{"compound": "hexagonal In3Ag3Mg2", "space_group": "P-6m2, #187", "method": "TPSS", "DOS within ~0.2 eV of EF [states/eV per atom]": 0.297}
{"compound": "orthorhombic Mo3WSe8", "space_group": "Imm2, #44", "method": "r2SCAN+rVV10", "calculated smallest direct gap [eV]": 1.282}
{"compound": "cubic FeNi4CuS8", "space_group": "F-43m, #216", "method": "PBE", "DOS within ~0.4 eV of EF [states/eV per atom]": 0.573}
{"compound": "orthorhombic CoSO4", "space_group": "Cmcm, #63", "system": "-1.2% biaxial strain in the (100) plane", "method": "r2SCAN", "maximum spin magnetic moment on a single atom [μB]": 2.728, "total energy per atom referenced to zero strain [meV/atom]": 1.651, "mean in-plane normal stress in the tension-positive convention [GPa]": -1.495, "lab value": "unstrained CoSO4 (CrVO4 type, Cmcm): ordered moment 3.3 μB (for Co)"}
{"compound": "tetragonal CuNd2O4", "space_group": "I4/mmm, #139", "system": "+3% uniaxial strain along [100]", "method": "PBEsol", "net magnetic moment μ [μB per atom]": 0.81}
{"compound": "tetragonal TiSiN", "space_group": "I-4m2, #119", "method": "PBEsol", "DOS within ~0.2 eV of EF [states/eV per atom]": 0.735}
{"compound": "monoclinic SnTi3Na8O12", "space_group": "C2, #5", "system": "at 2 GPa", "method": "HSE03", "calculated smallest direct gap [eV]": 4.487}
{"compound": "hexagonal Ge3Si3N8", "space_group": "P-6, #174", "system": "+2% biaxial strain in the (0001) plane, other dimensions held", "method": "PBEsol", "total energy per atom referenced to zero strain [meV/atom]": 13.77, "mean in-plane normal stress in the tension-positive convention [GPa]": 9.467}
{"compound": "tetragonal perovskite TiBaO3", "system": "+0.5% uniaxial strain along [001]", "method": "rigid-ion Morse (force field)", "remark": "doubtful", "lowest q = 0 optical phonon frequency ν_opt (minus sign if imaginary) [cm^-1]": 191.1}
{"compound": "rhombohedral SbGaSe2Te", "space_group": "R3m, #160", "method": "optB88-vdW", "remark": "doubtful: it includes the strain energy of another functional's geometry", "ΔHf [eV atom⁻¹]": -0.25}
{"compound": "rock-salt TiC", "space_group": "Fm-3m", "method": "r2SCAN", "DOS within ~0.2 eV of EF [states/eV per atom]": 0.127, "arithmetic mean of the Voigt and Reuss shear moduli [GPa]": 194.2, "aggregate Young's modulus Y (VRH) [GPa]": 467.4, "elastic constant C11 [GPa]": 531.4, "elastic constant C12 [GPa]": 128.0, "elastic constant C44 [GPa]": 189.4, "lab value": "shear modulus 183 GPa (polycrystal, 298 K), Young's modulus 451 GPa (fcc), C11 512 GPa (single crystal), C12 113 GPa (NaCl structure), C44 175 GPa (NaCl structure)"}
{"compound": "rhombohedral Co3Mn3S8", "space_group": "R-3m, #166", "method": "PBE", "DOS within ~0.4 eV of EF [states/eV per atom]": 0.597, "spin polarization near EF [%]": 16.47, "maximum spin magnetic moment on a single atom [μB]": 2.858}
{"compound": "orthorhombic Hf2SrBaO6", "space_group": "Pmm2, #25", "system": "+1.2% uniaxial strain along [001]", "method": "PET-OMAD-S (machine-learned potential)", "cell volume per atom [Å3/atom]": 14.1}
{"compound": "hexagonal CuNi", "space_group": "P-6m2, #187", "method": "PBE", "ΔHf [eV atom⁻¹]": 0.03}
{"compound": "PbBiFeTiO6", "space_group": "Imm2", "system": "+2% biaxial strain in the (001) plane", "method": "PBEsol", "remark": "doubtful", "hole eff. mass (directional harmonic avg.) [m_0]": 1.767}
{"compound": "tetragonal In7Pt2Gd", "space_group": "I4/mmm, #139", "method": "PBE+U", "maximum spin magnetic moment on a single atom [μB]": 6.940}